First-principles data

According to r²SCAN+rVV10, C10H9Mo2N3O8 in P-1 has a mean Bader basin volume V_Bader of Mo of 9.3 Å³, a mean Bader basin volume V_Bader of C of 9.4 Å³, a mean Bader basin volume V_Bader of O of 15.9 Å³, a mean Bader basin volume V_Bader of N of 12.2 Å³ and a mean Bader basin volume V_Bader of H of 5.7 Å³.

At the DFT-r2SCAN level, CaNiAs2 in Cmcm shows a mean Bader basin volume V_Bader of Ca of 13.7 Å³, a mean Bader basin volume V_Bader of Ni of 13.7 Å³ and a mean Bader basin volume V_Bader of As of 23.7 Å³.

According to DFT-r2SCAN, Na4RuN3 in Cc has a mean Bader basin volume V_Bader of Na of 9.6 Å³, a mean Bader basin volume V_Bader of Ru of 23.9 Å³ and a mean Bader basin volume V_Bader of N of 21.8 Å³.

According to DFT-r2SCAN, YbCdP2O7 in P-1 has a mean Bader basin volume V_Bader of Yb of 14.6 Å³, a mean Bader basin volume V_Bader of Cd of 14.8 Å³, a mean Bader basin volume V_Bader of P of 2.8 Å³ and a mean Bader basin volume V_Bader of O of 14.2 Å³.